Calculated properties

formula & symmetry & case & method & remark & result \\
\hline
Cr₃Co₃Ir₂ & P6̄m2 & under biaxial strain of -0.8% in the (0001) plane & PET-MAD-S 1.6 (machine-learned potential) & - & volume 11 Å³/atom \\
IrRh & P4/mmm & -2.25% biaxial strain in the (001) plane & vdW-DF-cx & - & min. optical phonon freq. at Γ (imag. as negative) 170.1 cm-1 \\
Cs2PbGeI6 & P4/mmm & at 1.5 GPa & DFT-PBE & - & volume change -7.529 % \\
Ni₄SiGeO₈ & F4̄3m & - & rigid-ion Morse (force field) & - & volume 10 Å³/atom \\
ScNbGe₂ & Amm2 & - & DFT-PBE & - & D(E) averaged from about 0.2 eV below to about 0.2 eV above E_F 0.577 states/eV per atom; average band velocity magnitude at E_F 3.553 10⁵ m/s \\
anatase titanium dioxide & - & (001) biaxial strain, ε_∥ = +3%, ε_⊥ = 0 & DFT-PBEsol & - & min. optical phonon freq. at Γ (imag. as negative) -59.93 cm-1 \\
aluminum nitride (AlN) & P6₃/mmc & at p = 1.5 GPa & mBJ & - & directionally averaged hole effective mass (harmonic mean) 2.177 mₑ \\
cadmium metaarsenate (CdAs₂O₆) & P3̄1m & under biaxial strain of +1.5% in the (0001) plane & DFT-PBEsol & - & min. optical phonon freq. at Γ (imag. as negative) 127.8 cm-1; mean clamped-ion dielectric constant 4.319; long-wavelength refractive index n_∞ averaged over polarisation directions 2.078; extraordinary minus ordinary refractive index -0.183 \\
CrReO6 & P4/mmm & at 10 GPa & PET-MAD-S 1.6 (machine-learned potential) & - & volume 12 Å³/atom \\
KNaMn₂F₆ & P2₁/m & - & PBE+U & - & highest spin magnetic moment among all atomic sites 4.660 μB \\
In₂AgSn & P4/mmm & - & PET-OMat-S (machine-learned potential) & - & heat of formation 0.0 eV/atom \\
MoWB2 & I41md & - & MACE-MPA-0 (machine-learned potential) & - & shear modulus (VRH average) 214.9 GPa; modulus of elasticity (Hill average) 546.4 GPa; C11 661.1 GPa; C12 282.0 GPa; C13 286.4 GPa; C33 557.8 GPa \\
TiV₄Si₃ & I4/mcm & under biaxial strain of -1.5% in the (001) plane & DFT-PBE & - & volume 13 Å³/atom \\
CoPdPt₂Ni₄ & Pmmm & - & DFT (LDA) & - & volume 12 Å³/atom \\
monoclinic Ba₂BiTaO₆ & - & - & DFT-PBEsol & - & unit cell dimension a 10.43 Å; unit cell dimension b 6.026 Å; c-axis lattice parameter 6.103 Å; mass density 8.062 g/cm3; mean nearest-neighbour distance 2.169 Å; β (conventional cell) 125.2 degrees \\
SrMo2Cr2O9 & I4/mmm & - & DFT (r2SCAN) & - & highest spin magnetic moment among all atomic sites 3.340 μB \\
BiSbTe₃ & - & freestanding sheet & HSEsol & - & calculated bandgap energy 1.1 eV \\
VPtSi & F4̄3m & - & DFT-PBEsol & - & heat of formation -0.4 eV/atom \\
Zn₂PbSb & Pm & - & MACE-MPA-0 (machine-learned potential) & doubtful & bulk modulus K 48 GPa \\
HfZr₂TiO₈ & C222 & C222-type order, 100% pairs of dissimilar atoms & PBEsol+U & - & volume 14 Å³/atom \\
InGaAl₂N₄ & Pm & -0.75% axial strain in the [100] direction & PET-OMAD-S+D3(BJ) (machine-learned potential) & - & volume 12 Å³/atom \\
iridium oxide (IrO₂) & - & freestanding sheet & DFT (r2SCAN) & - & E_vac − E_F 6.7 eV \\
Ba₂VNiO₆ & P4/mmm & - & DFT-PBEsol & - & D(E) averaged from about 0.2 eV below to about 0.2 eV above E_F 0.545 states/eV per atom; near-E_F spin polarization -73.65 %; highest spin magnetic moment among all atomic sites 1.029 μB \\
LaCN & C2/m & - & DFT (r2SCAN) & - & La-site bond length averaged over the 4 nearest neighbours 2.530 Å \\